Calculated properties

Q: What does r2SCAN+D3(BJ) give for C26H10F4S4 in P2_1/c (at a pressure of 0.5 GPa)?
A: The minimum optical phonon frequency ω_min at the Γ point (imaginary modes negative) is 21.93 cm^-1.

Q: What does PET-OMat-S (machine-learned potential) give for YPd5Al4 in P4/mmm?
A: The minimum optical phonon frequency ω_min at the Γ point (imaginary modes negative) is 52.37 cm^-1.

Task: estimate the LDA result for MoP (molybdenum phosphide) in P6_3/mmc (under biaxial strain of +2% in the (0001) plane, other dimensions fixed).
Answer: minimum optical phonon frequency ω_min at the Γ point (imaginary modes negative) 171.4 cm^-1

Task: estimate the PET-OMat-S (machine-learned potential) result for Y3Au2Cu3 in P-62m.
Answer: minimum optical phonon frequency ω_min at the Γ point (imaginary modes negative) 36.15 cm^-1

Task: estimate the vdW-DF-C09 result for SbGaSeTe2 in R3m.
Answer: minimum optical phonon frequency ω_min at the Γ point (imaginary modes negative) 45.46 cm^-1

Task: estimate the rev-vdW-DF2 result for rock-salt LuBi in Fm-3m (-1.5% uniaxial strain along [001], other dimensions held) (remark: doubtful: the pseudopotential, basis or grid may have caused an error).
Answer: minimum optical phonon frequency ω_min at the Γ point (imaginary modes negative) 116.5 cm^-1

Q: What does MACE-MPA-0+D3(BJ) (machine-learned potential) give for SrRuTeO6 in P312?
A: The minimum optical phonon frequency ω_min at the Γ point (imaginary modes negative) is 120.2 cm^-1.

Q: What does SevenNet-0 (machine-learned potential) give for La5Pb2O12 in C2/m?
A: The minimum optical phonon frequency ω_min at the Γ point (imaginary modes negative) is 60.14 cm^-1.

Q: What does PBEsol give for PuRu in Pm-3m (+1.6% uniaxial strain along [110]) (remark: doubtful)?
A: The minimum optical phonon frequency ω_min at the Γ point (imaginary modes negative) is 118.2 cm^-1.

Task: estimate the LDA result for CsCaP in P4/nmm.
Answer: minimum optical phonon frequency ω_min at the Γ point (imaginary modes negative) 51.16 cm^-1

Q: What does MACE-MPA-0 (machine-learned potential) give for Fe2B3 in Cmcm?
A: The minimum optical phonon frequency ω_min at the Γ point (imaginary modes negative) is -40.26 cm^-1.

Q: What does PET-OMat-S (machine-learned potential) give for LaIr2GeSi in I4mm?
A: The minimum optical phonon frequency ω_min at the Γ point (imaginary modes negative) is 106.5 cm^-1.

Q: What does SevenNet-l3i5 (machine-learned potential) give for Ti3TaCo4 in P4/mmm?
A: The minimum optical phonon frequency ω_min at the Γ point (imaginary modes negative) is -25.54 cm^-1.

Task: estimate the PET-OMAD-S (machine-learned potential) result for Mg4La2PtLi in Amm2.
Answer: minimum optical phonon frequency ω_min at the Γ point (imaginary modes negative) 67.92 cm^-1

Task: estimate the HSE06 result for Ga3PBi2 in P4/mmm.
Answer: minimum optical phonon frequency ω_min at the Γ point (imaginary modes negative) -47.82 cm^-1

Task: estimate the MACE-MPA-0 (machine-learned potential) result for TaPd6Sb in P4/mmm.
Answer: minimum optical phonon frequency ω_min at the Γ point (imaginary modes negative) 61.59 cm^-1